DFT results

With rev-vdW-DF2, we obtain for an ordered monolayer of the amine C18H39N (R-NH2 → RNH2*, R = octadecyl) on bare (111)-oriented silver surface (5.56 molecules per nm², 2 per cell) (remark: not checked against measurements) a WF of the uncoated surface of 4.77 eV.